Computed values

We ran PBE on SnGeHf₂O₈ (#35) (at a pressure of 8 GPa) and found that its cell parameter a is 6.635 Å, its cell parameter along the b axis is 6.648 Å, its lattice constant c is 6.293 Å, its volumetric mass density is 8.092 g cm⁻³, its mean nearest-neighbour distance is 1.977 Å and its shortest Ge–X distance (X in the first shell) is 1.916 Å. We ran rev-vdW-DF2 on ScGe₂SbTe₅ (#156) (+0.5% isotropic strain within the (101̄0) plane) (remark: doubtful: the k-points may have missed a band edge, or a crossing of bands) and found that its electron effective mass is 0.64 m_e. We ran PBEsol on TiNbCu3 (I4mm) and found that its E_f is 0.0 eV per atom. When Ti₂VCN₂ (#12) is calculated with PBEsol, the density of states within about 0.4 eV of the Fermi energy is 0.433 states/eV per atom. When a 2D sheet of InGaSe₂ is calculated with revPBE (remark: doubtful), the CBM depth below vacuum is 4.5 eV. We ran PBEsol on TiNbMo₂ (#10) and found that its mean bond length between the Ti site and its 8 nearest neighbours is 2.742 Å. When SnGeO4 (P-421m) (+1.5% shear strain between [001] and [110]) is calculated with PBEsol, the mean nearest-neighbour distance is 1.926 Å, the shortest O–X distance (X in the first shell) is 1.893 Å and the first-shell O bond distance (max.) is 2.072 Å. When WMoN₂ (#164) (+2% isotropic strain within the (101̄0) plane) is calculated with PBEsol, the cell volume per atom is 10 Å³ per atom. In the lab, unstrained InSb (sphalerite, F-43m) shows a Poisson's ratio of 0.27. In the lab, unstrained InSb (zincblende, F-43m) shows a Debye temperature of 203 K (300 K). When InSb (indium monoantimonide) (#216) (keeping the GaSb lattice) is calculated with PBEsol, the ν_VRH is 0.421, the longitudinal sound velocity v_l (polycrystalline) is 4.218 km/s, the transverse elastic wave velocity in the polycrystal is 1.558 km/s and the Θ_D (elastic) is 172.4 K. Experiment gives KBr (Fm-3m) a refractive index of 1.5599 (at 589.3 nm, 293 K). Experiment gives KBr (rock-salt, Fm-3m) an electronic permittivity of 2.33 (square of optical refractive index). We ran LDA on B2 potassium bromide and found that its mean high-frequency relative permittivity is 3.132, its mean long-wavelength refractive index is 1.770 and its optical birefringence (extraordinary minus ordinary) is 0.000. We ran PBE+D3 on Zn₂STe (#115) and found that its lowest zone-centre optic mode frequency (negative when imaginary) is 71.28 cm⁻¹. When NbAl₅ (#167) is calculated with PBEsol (remark: doubtful: the average over energy may be far from the value at the Fermi level itself, and can even change the other way), the density of states within about 0.4 eV of the Fermi energy is 0.296 states/eV per atom. When Zr₇P₄O₈ (#2) is calculated with r2SCAN, the calculated minimum vertical band gap is 1.109 eV. When Pb₄SnSe₅ (#166) (+0.5% isotropic strain within the (0001) plane) is calculated with PBEsol, the relative change in the (0001) interplanar spacing is -0.537 %. When ZnPdAl₂ (#225) is calculated with PBE, the cell volume per atom is 15 Å³ per atom. When Ge5Si3 (P3m1) (+3.6% uniaxial strain along [1-100], other dimensions held) is calculated with PBEsol, the E_strain is 12.77 meV/atom and the tension-positive uniaxial stress is 5.110 GPa. In experiments on Ac (fcc, Fm-3m), the density is 10.1 g/cm³. We ran r2SCAN on face-centered cubic actinium and found that its cell parameter a is 5.694 Å, its volumetric mass density is 8.167 g cm⁻³ and its mean nearest-neighbour distance is 4.026 Å. When AlN (P63mc) is measured, the band gap is 6.28 eV (wurtzite, 300 K). When wurtzite aluminium nitride (#186) is calculated with B3LYP, the calculated minimum vertical band gap is 6.017 eV. When CrTiWN₃ (#164) is calculated with PET-OMat-S (machine-learned potential), the bulk modulus K is 287 GPa. We ran GFN1-xTB (tight binding) on Sn₂Si₃Ge₅ (#44) (+1% isotropic strain within the (001) plane) and found that its cell volume per atom is 25 Å³ per atom. We ran PBE on Sr₄SbNbS₈ (#12) and found that its mean bond length between the Sr site and its 9 nearest neighbours is 3.368 Å. When defect chalcopyrite CdAl₂Te₄ is calculated with HSE06, the calculated band gap is 2.4 eV. When HfSn (#221) is calculated with LDA, the density of states within about 0.2 eV of the Fermi energy is 1.316 states/eV per atom and the average electron speed at the Fermi level is 3.728 10⁵ m/s. We ran PBEsol on Ni₄SiGe₃ (#6) (+2% isotropic strain within the (001) plane) and found that its density of states within about 0.2 eV of the Fermi energy is 0.273 states/eV per atom, its E_strain is 7.425 meV/atom and its ⟨σ_∥⟩ (tension positive) is 4.492 GPa.